Simulation summary

compound; symmetry; system; method; remark; result
amorphous HfO2 surface with an OH density of 6.7 nm⁻²; -; "reaction O-H* + HfCp2Cl2 → O-Hf(C5H5)2Cl* + HCl (HfCp2Cl2 = dichlorobis(cyclopentadienyl)hafnium) at a full inhibitor layer of aniline (bound by aniline + OH* → C6H6N* + H2O; 4.2 per nm²), 1.19 nm² slab cell, gas phase at 10 Pa"; transition-state theory on optB88-vdW//r2SCAN+rVV10; "not checked against measurements; from a constrained structure, not a true saddle; one patch of a glass that a learned potential made; with estimated vibrations"; log10 of the rate constant from the adsorbed state in s⁻¹ at 250 °C -30.5
bare Ru(0001) surface; -; "reaction OMe* + H* → MeOH (ligand's removal by adsorbed hydrogen; following MeOH → OMe* + H*), 1.01 nm² slab cell"; r2SCAN+rVV10; -; "ΔE_ZPE of activation -0.11 eV; ΔE_ZPE of the reaction, with the products at infinite separation 0.08 eV"
ZnInGaO4; R3m; Se on O's site, ordered model, (1 Ga + 3 Zn)-coordinated O site, neutral, 1e20 defects/cm³, averaged over directions; HSE06 (partly with r2SCAN force constants) + T-matrix and Boltzmann transport; "the same calculation in r2SCAN missed its lab check; the real, disordered material conducts heat much less well"; "κ_lat at 300 K with the defects modeled as pure mass disorder 23.5 W/(m·K); κ_lat at 300 K with the defect modeled as a pure force-constant perturbation 21.4 W/(m·K)"
2×2-reconstructed GaN(0001) surface with N adatoms and H coverage; -; neutral In atom on Ga's site, 1.05 nm² slab cell; rev-vdW-DF2//r2SCAN+rVV10; r2SCAN+rVV10 missed its lab check; "segregation energy from the fifth atomic layer to the top atomic layer (a covered site) (negative if favourable) -0.23 eV; segregation energy from the fifth atomic layer to the top atomic layer (a site that bears an adatom) (negative if favourable) -0.62 eV; segregation energy E_seg in the third atomic layer relative to the fifth (negative if favourable) -0.65 eV"
the aqueous oxidation of the Si-Ge bond of Si(GeH3)(OH)2-GeH3 (a cluster model of SiGe) by HOCl; -; 3 further explicit waters, etchant at 1 mol/L, multistep oxidation; ωB97M-V/C-PCM//B3LYP-D4; "this method missed its lab check; ωB97M-V's barriers for Ge and SiGe are far above those from measured etch rates"; "Gibbs free energy barrier at 25 °C (largest rise from the reactants or any preceding minimum) 95.4 kJ/mol; decadic logarithm of the Eyring–Polanyi rate per bond in s⁻¹ at 25 °C with etchant at 1 mol dm⁻³ -3.9"
Ti(CH3)Cl on Al-terminated gamma-TiAl(110); -; -; optB88-vdW//rev-vdW-DF2; the same calculation in rev-vdW-DF2 missed its lab check; formation energy taking Ti(s), CH4(g), HCl(g) and H2(g) as the reference states -1.89 eV
amorphous oxide with a metal composition of In:Ga:Zn = 2:1:2; -; O atom (bonded to 2 Ga and 2 Zn at 1.85 to 2.36 Å), defect-free, melt-quenched sample 3; r2SCAN; "such values missed their lab check; a learned potential made the glass"; "¹⁷O QCC (C_Q) 2.60 MHz; electric field gradient asymmetry parameter 0.58"
gas-phase reaction Si(CH3)3(N(CH3)2) → Si(CH3)(N(CH3)2) + C2H6; -; -; r2SCAN+rVV10//PBE0-D3(BJ); not checked against measurements; ΔrH(298 K) 214.0 kJ/mol